Relaxed structures from a DFT study of these cases:
- interstitial N in OsSi (Pm-3m)
- interstitial N next to a vacancy of Si in OsSi (Pm-3m)
- the rearranged defect that began as N on Os's site in OsSi (Pm-3m)

They can include metastable forms and reference structures, such as a clean host or a free molecule. Learned potentials proposed many of the starting structures, and made any amorphous part.

A periodic cell (NOs108Si108), relaxed in r2SCAN:
217
Lattice="8.8081 8.8081 8.8081 -8.8081 8.8081 -8.8081 -8.8081 8.8081 8.8081" pbc="T T T"
N -8.808 8.808 -7.34
Si -8.808 8.808 -5.58
Os -7.325 7.335 -4.418
Os -4.396 7.337 -4.397
Os -7.325 10.281 -4.418
Os -4.396 10.279 -4.397
Os -10.279 13.205 -4.408
Os -7.338 13.205 -4.408
Si -5.858 5.862 -2.924
Si -8.808 8.808 -2.889
Si -5.862 8.808 -2.932
Si -8.808 11.747 -2.942
Si -5.858 11.755 -2.924
Os -1.471 4.397 -1.464
Os -7.339 7.339 -1.473
Os -4.403 7.34 -1.465
Os -1.467 7.339 -1.464
Os -10.278 10.277 -1.473
Os -7.339 10.277 -1.473
Os -4.403 10.276 -1.465
Os -1.467 10.278 -1.464
Os -13.208 13.212 -1.468
Os -10.274 13.21 -1.469
Os -7.342 13.21 -1.469
Os -4.408 13.212 -1.468
Os -1.471 13.219 -1.464
Os -16.133 16.143 -1.454
Os -1.483 16.143 -1.454
Si 0 2.936 0.025
Si -5.874 5.875 0.001
Si -2.94 5.876 -0.001
Si 0 5.867 0.008
Si -8.808 8.808 0.005
Si -5.87 8.808 0.002
Si -2.933 8.808 0.004
Si 0 8.808 0.003
Si -11.742 11.742 0.001
Si -8.808 11.743 0
Si -5.874 11.742 0.001
Si -2.94 11.741 -0.001
Si 0 11.749 0.008
Si -14.654 14.668 0.008
Si -11.728 14.678 -0.002
Si -8.808 14.681 0
Si -5.888 14.678 -0.002
Si -2.963 14.668 0.008
Si 0 14.681 0.025
Si -11.721 17.616 0.005
Si -5.895 17.616 0.005
Os -4.413 4.413 1.468
Os -1.476 4.411 1.468
Os -7.341 7.343 1.468
Os -4.405 7.343 1.468
Os -1.467 7.341 1.468
Os 1.467 7.341 1.468
Os -10.275 10.274 1.468
Os -7.341 10.274 1.468
Os -4.405 10.273 1.468
Os -1.467 10.275 1.468
Os 1.467 10.275 1.468
Os -13.204 13.204 1.468
Os -10.272 13.206 1.468
Os -7.344 13.206 1.468
Os -4.413 13.204 1.468
Os -1.476 13.205 1.468
Os -15.966 16.126 1.468
Os -13.149 16.137 1.468
Os -10.258 16.146 1.468
Os -7.358 16.146 1.468
Os -4.467 16.137 1.468
Os -1.651 16.126 1.468
Si 0 2.936 2.911
Si -5.874 5.875 2.936
Si -2.94 5.876 2.937
Si 0 5.867 2.928
Si -8.808 8.808 2.931
Si -5.87 8.808 2.934
Si -2.933 8.808 2.932
Si 0 8.808 2.933
Si 2.933 8.808 2.932
Si -11.742 11.742 2.936
Si -8.808 11.743 2.936
Si -5.874 11.742 2.936
Si -2.94 11.741 2.937
Si 0 11.749 2.928
Si -14.654 14.668 2.929
Si -11.728 14.678 2.938
Si -8.808 14.681 2.936
Si -5.888 14.678 2.938
Si -2.963 14.668 2.929
Si 0 14.681 2.911
Si -11.721 17.616 2.931
Si -8.808 17.616 2.938
Si -5.895 17.616 2.931
Si -14.608 17.616 2.969
Si -3.009 17.616 2.969
Os -7.339 7.339 4.409
Os -4.403 7.34 4.401
Os -1.467 7.339 4.4
Os 1.467 7.339 4.4
Os -10.278 10.277 4.409
Os -7.339 10.277 4.409
Os -4.403 10.276 4.401
Os -1.467 10.278 4.4
Os 1.467 10.278 4.4
Os -13.208 13.212 4.404
Os -10.274 13.21 4.405
Os -7.342 13.21 4.405
Os -4.408 13.212 4.404
Os -1.471 13.219 4.4
Os 1.471 13.219 4.4
Os -10.273 16.146 4.41
Os -7.343 16.146 4.41
Os -4.413 16.145 4.411
Os -1.483 16.143 4.39
Os -10.273 19.086 4.41
Os -7.343 19.086 4.41
Os -4.413 19.087 4.411
Os -1.483 19.089 4.39
Si -8.808 8.808 5.825
Si -5.858 5.862 5.86
Si -2.926 5.869 5.865
Si 0 5.87 5.867
Si 2.926 5.869 5.865
Si 5.858 5.862 5.86
Si -5.862 8.808 5.868
Si -2.928 8.808 5.867
Si 0 8.808 5.868
Si 2.928 8.808 5.867
Si 5.862 8.808 5.868
Si -8.808 11.747 5.878
Si -2.926 11.748 5.865
Si 0 11.746 5.867
Si 2.926 11.748 5.865
Si -5.858 11.755 5.86
Si 5.858 11.755 5.86
Si -11.735 14.677 5.88
Si -8.808 14.678 5.877
Si -5.882 14.677 5.88
Si -2.95 14.67 5.884
Si 0 14.678 5.866
Si -11.736 17.616 5.877
Si -8.808 17.616 5.876
Si -5.881 17.616 5.877
Si -2.947 17.616 5.877
Si -11.735 20.556 5.88
Si -8.808 20.554 5.877
Si -5.882 20.556 5.88
Si -2.95 20.563 5.884
Si -8.808 23.486 5.878
Os -4.396 7.337 7.333
Os -1.465 7.338 7.334
Os 1.465 7.338 7.334
Os 4.396 7.337 7.333
Os -4.396 10.279 7.333
Os -1.465 10.278 7.334
Os 1.465 10.278 7.334
Os 4.396 10.279 7.333
Os -7.338 13.205 7.344
Os -4.4 13.212 7.34
Os -1.466 13.214 7.339
Os 1.466 13.214 7.339
Os 4.4 13.212 7.34
Os -7.341 16.147 7.344
Os -4.405 16.148 7.344
Os -1.47 16.147 7.335
Os -7.341 19.086 7.344
Os -4.405 19.084 7.344
Os -7.338 22.028 7.344
Os -7.325 10.281 7.354
Os 7.325 10.281 7.354
Si -8.808 8.808 8.516
Si -5.8 8.808 8.775
Si 0 8.808 8.807
Si 5.8 8.808 8.775
Si -2.92 11.747 8.806
Si 0 11.744 8.808
Si 2.92 11.747 8.806
Si -5.846 11.757 8.816
Si 5.846 11.757 8.816
Si -5.868 14.684 8.807
Si -2.934 14.683 8.809
Si 0 14.681 8.808
Si -5.875 17.616 8.812
Si -2.939 17.616 8.81
Si -5.868 20.549 8.807
Os -7.157 10.298 10.276
Os -4.341 10.287 10.276
Os -1.45 10.278 10.276
Os 1.45 10.278 10.276
Os 4.341 10.287 10.276
Os 7.157 10.298 10.276
Os -7.332 13.219 10.276
Os -4.396 13.221 10.276
Os -1.464 13.219 10.276
Os 1.464 13.219 10.276
Os -4.403 16.151 10.276
Os -1.467 16.151 10.276
Os -4.403 19.081 10.276
Os -7.332 22.013 10.276
Si -2.92 11.747 11.746
Si 0 11.744 11.744
Si 2.92 11.747 11.746
Si -5.846 11.757 11.737
Si 5.846 11.757 11.737
Si -5.868 14.684 11.745
Si -2.934 14.683 11.744
Si 0 14.681 11.745
Si -2.939 17.616 11.742
Si -5.868 20.549 11.745
Os -4.4 13.212 13.213
Os -1.466 13.214 13.213
Os 1.466 13.214 13.213
Os 4.4 13.212 13.213
Os -4.405 16.148 13.209
Os -1.47 16.147 13.217
Os -4.405 19.084 13.209

A periodic cell (NOs108Si107), relaxed in r2SCAN:
216
Lattice="8.8081 8.8081 8.8081 -8.8081 8.8081 -8.8081 -8.8081 8.8081 8.8081" pbc="T T T"
Os -7.314 10.244 -7.314
Si -5.883 8.798 -5.883
Si -5.882 11.727 -5.882
Si -8.808 11.753 -5.851
Os -7.344 7.343 -4.392
Os -4.408 7.339 -4.408
Os -7.34 10.274 -4.412
Os -4.404 10.273 -4.404
Os -4.402 13.209 -4.402
Si -2.958 5.889 -2.958
Si -8.808 8.809 -2.944
Si -5.876 8.807 -2.939
Si -2.941 8.814 -2.941
Si -11.742 11.742 -2.941
Si -8.808 11.738 -2.939
Si -5.874 11.742 -2.941
Si -2.934 11.747 -2.934
Si -11.748 14.679 -2.932
Si -8.808 14.681 -2.931
Si -5.868 14.679 -2.932
Si -2.916 14.691 -2.916
Os -4.4 4.407 -1.469
Os -1.482 4.412 -1.482
Os -7.34 7.339 -1.464
Os -4.407 7.344 -1.469
Os -1.473 7.336 -1.473
Os -10.274 10.276 -1.471
Os -7.342 10.276 -1.471
Os -4.406 10.277 -1.468
Os -1.469 10.262 -1.469
Os -13.211 13.212 -1.467
Os -10.276 13.211 -1.47
Os -7.341 13.211 -1.47
Os -4.405 13.212 -1.467
Os -1.464 13.187 -1.464
Os -1.493 16.103 -1.493
N 0 1.601 0
Si 0 3.323 0
Si -2.95 5.882 0
Si 0 5.955 0
Si -5.877 8.81 0
Si -2.941 8.811 0
Si 0 8.819 0
Si -11.743 11.744 0
Si -8.808 11.745 0
Si -5.873 11.744 0
Si -2.935 11.741 0
Si 0 11.746 0
Si -11.743 14.678 0
Si -8.808 14.68 0
Si -5.873 14.678 0
Si -2.928 14.67 0
Si 0 14.764 0
Si -14.736 17.54 0
Si -2.881 17.54 0
Si -8.808 17.614 0
Os -4.4 4.407 1.469
Os -1.482 4.412 1.482
Os 1.482 4.412 1.482
Os -7.34 7.339 1.464
Os -4.407 7.344 1.469
Os -1.473 7.336 1.473
Os 1.473 7.336 1.473
Os -10.274 10.276 1.471
Os -7.342 10.276 1.471
Os -4.406 10.277 1.468
Os -1.469 10.262 1.469
Os 1.469 10.262 1.469
Os -13.211 13.212 1.467
Os -10.276 13.211 1.47
Os -7.341 13.211 1.47
Os -4.405 13.212 1.467
Os -1.464 13.187 1.464
Os 1.464 13.187 1.464
Os -10.272 16.147 1.468
Os -7.344 16.147 1.468
Os -1.493 16.103 1.493
Os 1.493 16.103 1.493
Os -13.2 16.151 1.464
Os -4.417 16.151 1.464
Os -13.221 19.082 1.468
Os -4.396 19.082 1.468
Os -1.494 19.052 1.494
Si -8.808 8.809 2.944
Si -5.876 8.807 2.939
Si -2.941 8.814 2.941
Si 0 8.811 2.941
Si 2.941 8.814 2.941
Si -11.742 11.742 2.941
Si -8.808 11.738 2.939
Si -5.874 11.742 2.941
Si -2.934 11.747 2.934
Si 0 11.741 2.935
Si 2.934 11.747 2.934
Si -11.748 14.679 2.932
Si -8.808 14.681 2.931
Si -5.868 14.679 2.932
Si -2.916 14.691 2.916
Si 0 14.67 2.928
Si 2.916 14.691 2.916
Si 0 17.54 2.881
Si -11.747 17.615 2.932
Si -8.808 17.618 2.931
Si -5.869 17.615 2.932
Si -2.926 17.606 2.926
Si -2.926 20.535 2.926
Si -2.958 5.889 2.958
Si 0 5.882 2.95
Si 2.958 5.889 2.958
Os -1.469 4.407 4.4
Os 1.469 4.407 4.4
Os -7.344 7.343 4.392
Os -4.408 7.339 4.408
Os -1.469 7.344 4.407
Os 1.469 7.344 4.407
Os 4.408 7.339 4.408
Os -7.34 10.274 4.412
Os -4.404 10.273 4.404
Os -1.468 10.277 4.406
Os 1.468 10.277 4.406
Os 4.404 10.273 4.404
Os -10.277 13.215 4.408
Os -7.339 13.215 4.408
Os -4.402 13.209 4.402
Os -1.467 13.212 4.405
Os 1.467 13.212 4.405
Os 4.402 13.209 4.402
Os -4.4 16.147 4.4
Os -10.277 16.152 4.401
Os -7.34 16.152 4.401
Os -1.464 16.151 4.417
Os -10.276 19.085 4.402
Os -7.34 19.085 4.402
Os -4.404 19.081 4.404
Os -1.468 19.082 4.396
Os -4.406 22.017 4.406
Si -5.883 8.798 5.883
Si -2.939 8.807 5.876
Si 0 8.81 5.877
Si 2.939 8.807 5.876
Si 5.883 8.798 5.883
Si -5.882 11.727 5.882
Si -2.941 11.742 5.874
Si 0 11.744 5.873
Si 2.941 11.742 5.874
Si 5.882 11.727 5.882
Si -8.808 11.753 5.851
Si -8.808 14.69 5.858
Si -5.85 14.697 5.85
Si -2.932 14.679 5.868
Si 0 14.678 5.873
Si 2.932 14.679 5.868
Si -8.808 17.619 5.868
Si -5.867 17.622 5.867
Si -2.932 17.615 5.869
Si -8.808 20.549 5.873
Si -5.874 20.555 5.874
Si -8.808 23.478 5.88
Si -5.892 23.499 5.892
Os -4.392 7.343 7.344
Os -1.464 7.339 7.34
Os 1.464 7.339 7.34
Os 4.392 7.343 7.344
Os -7.314 10.244 7.314
Os 7.314 10.244 7.314
Os -4.412 10.274 7.34
Os -1.471 10.276 7.342
Os 1.471 10.276 7.342
Os 4.412 10.274 7.34
Os -7.326 13.22 7.326
Os -4.408 13.215 7.339
Os -1.47 13.211 7.341
Os 1.47 13.211 7.341
Os -7.335 16.144 7.335
Os -1.468 16.147 7.344
Os -4.401 16.152 7.34
Os -7.339 19.07 7.339
Os -4.402 19.085 7.34
Os -7.344 21.995 7.344
Os -7.315 24.911 7.315
Si -2.944 8.809 8.808
Si 2.944 8.809 8.808
Si -2.939 11.738 8.808
Si 0 11.745 8.808
Si 2.939 11.738 8.808
Si -5.851 11.753 8.808
Si 5.851 11.753 8.808
Si -5.858 14.69 8.808
Si -2.931 14.681 8.808
Si 0 14.68 8.808
Si 2.931 14.681 8.808
Si -5.868 17.619 8.808
Si -2.931 17.618 8.808
Si 0 17.614 8.808
Si -5.873 20.549 8.808
Si -5.88 23.478 8.808
Os -1.471 10.276 10.274
Os 1.471 10.276 10.274
Os -4.408 13.215 10.277
Os -1.47 13.211 10.276
Os 1.47 13.211 10.276
Os -1.468 16.147 10.272
Os -4.401 16.152 10.277
Os -4.402 19.085 10.276
Si -2.941 11.742 11.742
Si 0 11.744 11.743
Si 2.941 11.742 11.742
Si -2.932 14.679 11.748
Si 0 14.678 11.743
Si 2.932 14.679 11.748
Si -2.932 17.615 11.747
Os -1.467 13.212 13.211
Os 1.467 13.212 13.211
Os -1.464 16.151 13.2
Os -1.468 19.082 13.221
Si 0 17.54 14.736

A periodic cell (NOs107Si108), relaxed in r2SCAN:
216
Lattice="8.8081 8.8081 8.8081 -8.8081 8.8081 -8.8081 -8.8081 8.8081 8.8081" pbc="T T T"
Si -8.541 9.015 -6.12
Os -4.4 4.404 -4.401
Os -7.336 10.279 -4.43
Si -5.876 8.804 -2.95
Si -2.927 2.938 -2.927
Si -5.884 5.883 -2.947
Si -2.927 5.864 -2.928
Si -2.946 8.814 -2.944
Si -8.812 11.736 -2.934
Si -2.941 11.745 -2.94
Si -5.86 11.757 -2.944
Os -1.491 4.425 -1.491
Os -7.346 7.347 -1.46
Os -4.409 7.34 -1.477
Os -1.472 7.356 -1.47
Os -10.269 10.271 -1.46
Os -7.333 10.282 -1.492
Os -4.399 10.278 -1.473
Os -10.278 13.21 -1.475
Os -7.338 13.219 -1.466
Os -4.401 13.216 -1.463
Os -1.467 13.222 -1.467
Os -1.453 1.486 -1.447
Si -2.938 2.964 -0.01
Si -0.015 5.839 -0.011
Si -5.88 5.878 -0.006
Si -2.933 5.868 0
Si -8.807 8.809 -0.007
Si -5.87 8.81 -0.009
Si -2.935 8.81 -0.006
Si 0.002 8.801 0.001
Si -11.738 11.738 -0.002
Si -8.803 11.744 -0.007
Si -5.869 11.747 -0.008
Si -2.93 11.75 -0.001
Si -14.658 14.665 -0.012
Si -11.739 14.677 0.003
Si -8.804 14.679 -0.002
Si -5.866 14.685 0.003
Si -2.914 14.702 0.017
Si 0.007 14.676 0.019
N 0.348 1.2 1.2
Os -7.342 10.277 1.435
Os -4.418 4.417 1.468
Os -1.474 4.413 1.458
Os 1.472 4.378 1.471
Os -7.336 7.344 1.47
Os -4.398 7.347 1.46
Os -1.461 7.348 1.463
Os 1.475 7.316 1.474
Os 1.467 10.243 1.469
Os -10.277 10.277 1.473
Os -4.405 10.281 1.458
Os -1.468 10.281 1.469
Os -10.266 13.213 1.457
Os -7.331 13.212 1.462
Os -4.393 13.217 1.468
Os -1.457 13.216 1.47
Os -13.178 16.128 1.459
Os -7.33 16.148 1.472
Os -10.257 16.15 1.464
Os -4.396 16.151 1.472
Os -1.453 16.169 1.486
Si 2.833 2.832 2.832
Si -5.876 5.875 2.934
Si -2.926 5.861 2.919
Si -0.003 5.874 2.928
Si 2.949 5.864 2.949
Si -8.803 8.811 2.933
Si -5.869 8.812 2.926
Si -2.929 8.806 2.929
Si 0.005 8.801 2.936
Si 2.939 8.8 2.939
Si -11.737 11.742 2.937
Si -8.801 11.746 2.932
Si -5.866 11.748 2.925
Si -2.929 11.745 2.934
Si 0.007 11.74 2.938
Si -14.664 14.664 2.95
Si -11.743 14.681 2.932
Si -8.808 14.681 2.934
Si -5.872 14.683 2.937
Si -2.927 14.689 2.938
Si -0.008 14.701 2.948
Si -11.752 17.607 2.938
Si -8.82 17.617 2.938
Si -5.887 17.621 2.938
Si -14.721 17.659 2.866
Si -0.007 3.008 3.008
Si -2.938 17.607 2.964
Os -7.33 10.278 4.349
Os -1.477 4.405 4.405
Os 1.468 4.42 4.42
Os 4.395 4.403 4.403
Os -7.339 7.34 4.404
Os -4.403 7.34 4.393
Os -1.47 7.333 4.402
Os 1.47 7.342 4.411
Os 4.407 7.345 4.408
Os -10.265 10.278 4.408
Os -4.391 10.277 4.388
Os -1.457 10.265 4.404
Os 1.477 10.27 4.404
Os -10.272 13.21 4.386
Os -7.338 13.214 4.392
Os -4.4 13.215 4.404
Os -1.464 13.194 4.402
Os 1.47 13.201 4.406
Os -10.284 16.147 4.403
Os -1.491 16.125 4.425
Os 1.46 16.129 4.422
Os -13.222 16.155 4.39
Os -7.354 16.15 4.409
Os -4.426 16.151 4.405
Os -13.213 19.086 4.401
Os -10.28 19.085 4.407
Os -7.349 19.087 4.408
Os -4.418 19.084 4.417
Os -1.474 19.075 4.413
Si -0.015 17.605 5.839
Si -2.945 5.881 5.881
Si 0.008 5.87 5.87
Si 2.945 5.879 5.879
Si 5.869 5.868 5.868
Si -8.801 8.827 5.868
Si -5.849 8.796 5.857
Si -2.931 8.811 5.869
Si 0.004 8.806 5.871
Si 2.942 8.811 5.877
Si 5.894 8.825 5.894
Si -2.935 11.74 5.873
Si 0 11.742 5.873
Si 2.936 11.746 5.875
Si -8.816 11.756 5.892
Si -5.856 11.758 5.856
Si -8.805 14.675 5.877
Si -5.884 14.67 5.883
Si -2.927 14.689 5.864
Si 0.003 14.685 5.867
Si -8.814 17.616 5.875
Si -5.88 17.61 5.878
Si -2.933 17.616 5.868
Si -2.926 20.535 5.861
Si -8.812 20.554 5.875
Si -5.876 20.55 5.875
Os -7.271 10.295 7.24
Os -7.335 7.337 7.337
Os -4.411 7.338 7.338
Os -1.466 7.337 7.337
Os 1.471 7.345 7.345
Os 4.412 7.345 7.345
Os -4.369 10.267 7.32
Os -1.449 10.272 7.342
Os 1.478 10.28 7.34
Os 4.412 10.28 7.343
Os -7.348 13.23 7.321
Os -4.414 13.198 7.347
Os -1.476 13.211 7.339
Os 1.455 13.217 7.342
Os 4.382 13.213 7.343
Os -4.409 16.14 7.34
Os -7.346 16.156 7.347
Os -10.272 19.094 7.342
Os -7.336 19.087 7.344
Os -4.398 19.076 7.347
Os -7.339 22.02 7.34
Os -4.403 22.009 7.34
Os 7.351 7.351 7.351
Os -1.472 16.146 7.356
Si -8.732 8.76 8.76
Si -2.942 8.799 8.799
Si -0.008 8.81 8.81
Si 2.925 8.815 8.815
Si 5.866 8.814 8.814
Si -2.944 11.746 8.799
Si -0.012 11.746 8.809
Si 2.921 11.746 8.813
Si -5.876 14.666 8.804
Si -2.946 14.672 8.814
Si -0.006 14.683 8.808
Si -5.87 17.608 8.81
Si -2.935 17.61 8.81
Si -8.803 20.549 8.811
Si -5.869 20.542 8.812
Si -5.92 8.864 8.864
Si -5.913 11.675 8.851
Si -8.541 11.497 9.015
Os -4.453 10.264 10.264
Os -1.521 10.279 10.279
Os 1.392 10.277 10.277
Os 4.28 10.285 10.285
Os 7.093 10.304 10.304
Os -4.405 13.209 10.278
Os -1.472 13.215 10.277
Os 1.459 13.216 10.279
Os -4.399 16.144 10.278
Os -1.464 16.15 10.286
Os -4.405 19.074 10.281
Os -7.33 21.966 10.278
Os -4.391 22.005 10.277
Os -7.271 24.857 10.295
Si -0.017 11.745 11.745
Si 2.914 11.745 11.745
Si 5.833 11.748 11.748
Si -2.941 14.676 11.745
Si -0.004 14.683 11.746
Si -2.93 17.615 11.75
Si -5.866 20.542 11.748
Si -2.954 11.751 11.751
Os -1.47 13.212 13.212
Os 1.463 13.213 13.213
Os 4.4 13.213 13.213
Os -1.467 16.149 13.222
Os -4.393 19.085 13.217
Si 0.009 14.687 14.687
Si 2.941 14.673 14.673

A periodic cell (NOs107Si108), relaxed in r2SCAN:
216
Lattice="8.8081 8.8081 8.8081 -8.8081 8.8081 -8.8081 -8.8081 8.8081 8.8081" pbc="T T T"
N -8.08 10.231 -6.6
Os -7.348 7.348 -4.402
Os -4.4 7.323 -4.373
Os -7.336 10.278 -4.365
Os -4.4 10.268 -4.392
Si -5.874 8.815 -2.933
Si -2.935 8.81 -2.934
Si -5.878 11.734 -2.945
Si -2.934 11.74 -2.935
Si -11.744 11.754 -2.936
Si -8.816 11.753 -2.943
Os -4.402 4.401 -1.463
Os -1.468 4.402 -1.461
Os -4.404 7.338 -1.459
Os -1.467 7.339 -1.466
Os -10.269 10.278 -1.466
Os -7.328 10.276 -1.457
Os -4.402 10.276 -1.462
Os -10.277 13.214 -1.464
Os -7.343 13.209 -1.472
Os -4.409 13.21 -1.47
Os -1.471 13.207 -1.47
Os -13.187 16.116 -1.493
Os -1.499 16.131 -1.472
Si -2.928 2.926 0.006
Si -5.871 5.872 0.002
Si -2.94 5.877 0.002
Si 0 5.89 -0.002
Si -8.803 8.811 0.001
Si -5.869 8.805 0.006
Si -2.937 8.809 0.002
Si -11.741 11.744 0
Si -8.806 11.744 0.001
Si -5.871 11.746 0.004
Si -2.936 11.742 0.001
Si -11.74 14.678 -0.006
Si -8.809 14.683 0
Si -5.874 14.68 -0.001
Si -2.946 14.67 -0.005
Si -14.665 14.755 -0.015
Si -11.847 17.612 -0.001
Si -15.633 18.467 0.953
Os -4.4 4.401 1.471
Os -1.462 4.403 1.481
Os -7.335 7.34 1.459
Os -4.401 7.34 1.468
Os -1.465 7.342 1.469
Os -10.272 10.277 1.469
Os -7.341 10.276 1.489
Os -4.406 10.276 1.469
Os -1.469 10.28 1.466
Os 1.467 10.28 1.469
Os -10.272 13.213 1.472
Os -7.337 13.21 1.465
Os -4.404 13.21 1.47
Os -1.47 13.216 1.465
Os -13.172 16.108 1.495
Os -7.331 16.149 1.463
Os -4.4 16.146 1.469
Os -10.262 16.154 1.465
Os -1.47 16.156 1.475
Os -13.312 19.092 1.495
Si -2.929 2.945 2.943
Si 0.053 2.988 2.883
Si -5.872 5.875 2.937
Si -2.939 5.877 2.941
Si -0.001 5.889 2.937
Si 2.938 5.89 2.936
Si -8.804 8.807 2.941
Si -2.941 8.811 2.942
Si -0.001 8.815 2.937
Si -11.742 11.747 2.934
Si -8.804 11.743 2.945
Si -5.871 11.743 2.944
Si -2.94 11.74 2.945
Si 0.002 11.747 2.934
Si -11.752 14.688 2.917
Si -8.811 14.682 2.932
Si -5.874 14.679 2.935
Si -2.937 14.674 2.935
Si 0.016 14.675 2.921
Si -11.745 17.615 2.926
Si -8.813 17.615 2.932
Si -5.873 17.619 2.931
Si -2.938 17.611 2.942
Si -5.87 8.807 2.952
Si -14.575 17.499 2.979
Si -0.017 17.544 2.953
Os -1.473 4.408 4.409
Os 1.455 4.403 4.398
Os 4.397 4.402 4.404
Os -7.337 7.346 4.39
Os -4.409 7.346 4.396
Os -1.47 7.344 4.406
Os 1.467 7.342 4.401
Os 4.402 7.339 4.403
Os -10.272 10.273 4.403
Os -4.41 10.273 4.404
Os -1.469 10.276 4.405
Os 1.47 10.28 4.405
Os -10.275 13.21 4.409
Os -7.339 13.212 4.4
Os -4.404 13.212 4.409
Os -1.468 13.209 4.404
Os 1.471 13.216 4.406
Os 4.406 13.207 4.407
Os -10.28 16.145 4.407
Os -4.406 16.149 4.404
Os -1.475 16.139 4.411
Os -7.342 16.15 4.396
Os -10.276 19.081 4.4
Os -7.341 19.085 4.4
Os -4.406 19.086 4.397
Os -1.474 19.082 4.41
Os -7.335 10.275 4.452
Si -5.866 5.87 5.868
Si -2.954 5.893 5.89
Si -0.005 5.877 5.875
Si 2.934 5.877 5.876
Si -8.798 8.807 5.872
Si -2.948 8.811 5.884
Si -0.006 8.811 5.877
Si 2.934 8.809 5.873
Si 5.87 8.81 5.871
Si -8.799 11.735 5.889
Si -5.875 11.736 5.886
Si -2.96 11.723 5.896
Si -0.009 11.74 5.876
Si 2.935 11.742 5.872
Si 5.871 11.74 5.87
Si -11.734 14.67 5.879
Si -8.805 14.683 5.864
Si -5.869 14.686 5.865
Si -2.936 14.676 5.872
Si 0.001 14.674 5.873
Si 2.941 14.67 5.882
Si -8.809 17.619 5.866
Si -5.871 17.621 5.865
Si -2.932 17.62 5.868
Si -0.006 17.611 5.874
Si -8.807 20.555 5.87
Si -5.872 20.552 5.869
Si -5.871 8.804 5.975
Os -1.46 7.346 7.345
Os 1.468 7.34 7.337
Os 4.395 7.338 7.34
Os -4.394 10.304 7.33
Os -1.468 10.273 7.346
Os 1.467 10.276 7.342
Os 4.398 10.276 7.338
Os 7.328 10.268 7.336
Os -7.34 13.23 7.326
Os -4.41 13.232 7.347
Os -1.473 13.212 7.34
Os 1.466 13.21 7.34
Os -1.468 16.149 7.342
Os 1.467 16.146 7.336
Os -7.34 16.154 7.33
Os -4.402 16.158 7.338
Os -10.273 19.081 7.338
Os -7.338 19.08 7.337
Os -4.399 19.081 7.335
Os -7.336 22.006 7.339
Os -4.408 22.006 7.344
Os -7.367 10.284 7.44
Si -8.851 26.307 8.702
Si -0.016 8.807 8.806
Si 2.93 8.805 8.805
Si 5.869 8.815 8.81
Si -2.95 11.736 8.811
Si -0.008 11.743 8.807
Si 2.932 11.746 8.807
Si -8.805 11.811 8.779
Si -5.865 11.776 8.801
Si -5.859 14.706 8.795
Si -2.928 14.686 8.805
Si 0.001 14.679 8.81
Si -8.806 17.622 8.806
Si -5.868 17.626 8.804
Si -2.929 17.621 8.807
Si -8.806 20.55 8.804
Si -5.868 20.557 8.804
Si -8.796 23.472 8.808
Os -1.516 10.275 10.271
Os 1.447 10.276 10.277
Os 4.393 10.276 10.264
Os 7.301 10.278 10.272
Os -4.39 13.23 10.276
Os -1.464 13.212 10.275
Os 1.471 13.21 10.273
Os -7.318 13.263 10.254
Os -7.334 16.176 10.27
Os -4.394 16.154 10.276
Os -1.46 16.15 10.278
Os -4.401 19.08 10.274
Os -7.335 22.007 10.271
Os -4.403 22.006 10.272
Os -7.325 24.929 10.261
Si -2.953 11.735 11.735
Si -0.009 11.743 11.74
Si 2.935 11.744 11.742
Si -5.843 11.811 11.741
Si -2.928 14.683 11.741
Si 0.004 14.682 11.747
Si -5.87 17.622 11.742
Si -2.93 17.619 11.745
Si -5.868 20.55 11.742
Si -5.872 23.472 11.732
Os -1.473 13.21 13.211
Os 1.464 13.213 13.208
Os 4.4 13.214 13.213
Os -1.471 16.145 13.216
Os -4.402 19.081 13.209
Si -2.943 14.67 14.67
Si 0.019 14.688 14.688
Os 1.441 16.108 16.108
